{"compound": "(101) face of α-cristobalite (SiO2) bearing 4.9 single silanols (≡Si–OH) per square nanometre", "system": "reaction O-H* + SiMe(OMe)3 + H2O → O-SiMe(OMe)2* + MeOH + H2O (first ligand exchange), 1.63 nm² supercell", "method": "transition-state theory on rev-vdW-DF2//r2SCAN+rVV10", "remark": "r2SCAN+rVV10 missed its lab check on barriers", "log10 k for the surface reaction of the adsorbed reactant (k in s⁻¹, 100 °C)": -4.1, "log10 k for the surface reaction of the adsorbed reactant (k in s⁻¹, 200 °C)": -1.0, "log10 k for the surface reaction of the adsorbed reactant (k in s⁻¹, 300 °C)": 1.1, "log10 k for the surface reaction of the adsorbed reactant (k in s⁻¹, 400 °C)": 2.5}